| Crystal | Case | Functional | Remark | Core-level C 1s binding energy (from the vacuum level of the adsorbate-free surface, calibrated to one measured line) [eV] |
|---|---|---|---|---|
| dried non-crystalline SiO2 with strained, surface-exposed Si and free OH at an areal density of 1.4 nm⁻² | C atom (in C9H17N2Zr; bonded to 3 H and N; one of 4 alike) of reacted ZrCp(NMe2)3 (split into C9H17N2Zr (on O) and C2H6N (on Si)), coverage 0.69 per nm² | PBEsol ΔSCF on r2SCAN+rVV10 geometries | its lab check passed, but had no case like this; one small patch, and a learned potential made the glass; the surface is metastable, as it has a lower form; other products may be lower | 290.76 |